Simulation summary

r2SCAN+U gives orthorhombic BaVF4 (#63) a bulk modulus K of 50 GPa.
r2SCAN+rVV10 gives tetragonal KNaCdTe2 (#119) a ΔEf of -0.9 eV atom⁻¹.
r2SCAN predicts that orthorhombic strontium selenate (SrSeO4) (#63) has a B/G ratio of 2.39, a longitudinal elastic wave velocity (vl) of 4.48 km s⁻¹, a shear sound velocity of 2.32 km s⁻¹, an average acoustic velocity of 2.60 km s⁻¹, a Debye temperature (ΘD) of 308 K and a glass limit of κ_lat of 0.81 W/mK.
r2SCAN predicts that monoclinic CrNpOSe2 (#12) has a nearest-neighbour bond length d(Cr–O) of 2.01 Å, a nearest-neighbour bond length d(Np–O) of 2.35 Å and a nearest-neighbour bond length d(Cr–Se) of 2.54 Å.
r2SCAN gives cubic LiPd2Pb (#225) an optical dielectric constant (real part, 633 nm) of -6.0 and an ε2 at 633 nm of 5.2.
r2SCAN predicts that cubic HgZrF6 (#225) has a nearest-neighbour bond length d(Zr–F) of 2.01 Å and a nearest-neighbour bond length d(Hg–F) of 2.29 Å.
r2SCAN shifted to the HSE06 gap gives tetragonal LiGdCl4 (#88) a refractive index in the long-wavelength limit of 1.75, an electronic part of the relative permittivity (εel) of 3.08, an index of refraction at 589 nm of 1.78, a birefringence in the long-wavelength limit of 0.013, a Δn at 589 nm of 0.014 and an Abbe number of 52.
r2SCAN gives monoclinic SrSnSiO5 (#15) an elastic tensor component C11 of 203 GPa, an elastic tensor component C12 of 72.8 GPa, an elastic tensor component C13 of 62.8 GPa, an elastic tensor component C22 of 315 GPa, an elastic tensor component C23 of 92.9 GPa and an elastic tensor component C33 of 215 GPa.
r2SCAN predicts that Ba2RuF8 (C2/m) has a convex hull distance ΔE_hull of 36 meV atom⁻¹, a cohesive energy of 4.81 eV atom⁻¹ and a density ρ of 4.43 g/cc.
r2SCAN gives CuInTiS4 (Imma) an elastic tensor component C11 of 146 GPa, an elastic tensor component C12 of 49.7 GPa, an elastic tensor component C13 of 59.6 GPa, an elastic tensor component C22 of 143 GPa, an elastic tensor component C23 of 72.0 GPa and an elastic tensor component C33 of 120 GPa.
r2SCAN + SOC predicts that triclinic C13H4F5N (#2) has a r²SCAN energy gap with spin-orbit interaction of 1.94 eV.
r2SCAN predicts that tetragonal ZnRuSbO6 (#102) has an electron eff. mass (ab plane) of 2.0 mₑ and a conduction-band effective mass along c of 3.2 mₑ.
r2SCAN+rVV10 predicts that tetragonal Ba2Se3 (#109) has a V/N of 32 Å³ per atom.
r2SCAN predicts that orthorhombic Sr2Au5Ga4 (#69) has a CIE L* of 83, a redness (a*) of 1, a colour coordinate b* of 7 and a C* of 7.
r2SCAN+U predicts that trigonal MnBPO4(OH)2 (#152) has an electron eff. mass (ab plane) of 0.56 mₑ and a conduction-band effective mass along c of 0.57 mₑ.
HSE06 predicts that hexagonal Cu6GeWSe8 (#186) has a calculated energy gap of 1.4 eV. When Cu6GeWSe8 (hexagonal) is measured, the band gap is 1.59 eV (polycrystal).
r2SCAN+rVV10 gives trigonal Ba6N3H2I (#164) an electric field gradient Vzz at H of 0.028 ×10²¹ V/m², an EFG asymmetry (H) of 0.00, an absolute value of the nuclear quadrupole coupling constant of hydrogen of 0.0019 MHz, a frequency of the uppermost H NQR line of 0.0015 MHz, an electric field gradient Vzz at I of 16.6 ×10²¹ V/m² and an EFG asymmetry (I) of 0.00.
r2SCAN gives Sr2GaTaO6 (I4/m) a density of states effective mass for electrons of 3.2 mₑ, a conduction band effective density of states Nc at 300 K of 1.5e+20 cm^-3, an energy difference between the first and second conduction bands of 0.00 eV, an effective mass of a hole (m*h) of 1.9 mₑ, a mdh* of 6.5 mₑ and a Nv at 300 K of 4.1e+20 cm^-3.
r2SCAN predicts that the 193Ir Mössbauer spectrum of CaYIrAg (P4mm) has an isomeric shift of iridium referred to Ir metal of 1.61 mm/s.
r2SCAN+rVV10 gives triclinic C13H8CuN4O6 (#2) a magnetic moment of 0.0 μ_B/atom.
r2SCAN predicts that tetragonal Cu7Ag (#123) has an avg. Bader vol. (Cu) of 11.7 Å³ and an avg. Bader vol. (Ag) of 15.4 Å³.
r2SCAN gives orthorhombic MnCo5 (#65) an elastic tensor component C11 of 273 GPa, an elastic tensor component C12 of 140 GPa, an elastic tensor component C13 of 142 GPa, an elastic tensor component C22 of 366 GPa, an elastic tensor component C23 of 58.5 GPa and an elastic tensor component C33 of 367 GPa.
r2SCAN+rVV10 gives triclinic As2OS2 (#1) a conduction-band effective mass at 3° to the b direction of 0.13 mₑ, an electron effective mass along a direction 13° from the reciprocal axis c* of 1.2 mₑ and a conduction-band effective mass at 13° from the a axis of 2.3 mₑ.
r2SCAN+rVV10 predicts that trigonal Ca3TeSe2 (#164) has a band gap pressure coefficient of -58.9 meV/GPa, a calculated ∂Eg/∂(ln V) of 2.90 eV, a calculated derivative of the smallest direct gap with respect to ln V of 1.67 eV and a bulk modulus B of 49.2 GPa.